Compound, Symmetry, Method, Remark, Lead of parallel spins over the best other order [meV per magnetic atom]
CrTiO3, R3c, r2SCAN+rVV10, -, 69
CaNi(SeO3)2, C2/c, r2SCAN+U, -, -1
RaRu2O6, P-31m, r2SCAN, -, -268
Ba2La2Cu4O9, P4mm, r2SCAN, -, -77
Na6PdI8, Fm-3m, r2SCAN, -, -15
Co2IrPd2, Immm, r2SCAN, -, 18
Li11Co2N7, P1, r2SCAN, -, -17
SrMn2O4, Ama2, r2SCAN+U+rVV10, -, -19
Cs2CrTiCl6, C2/m, r2SCAN+U, the magnetic order is undecided, -92
BaMn2N2, I4/mmm, r2SCAN, -, -670
Li4Fe6O11, C2, r2SCAN, -, -438
Sr4Fe4O11, C2/m, r2SCAN+U, -, -58
bismuth ferrite (BiFeO3), Pcca, r2SCAN+rVV10, -, -249.2
NiFeF6, P-1, r2SCAN+U, -, -34
MnFeO2(OH)2, Cc, r2SCAN+U, -, -98
MnSbS2Cl, Pnma, r2SCAN+rVV10, -, -67.3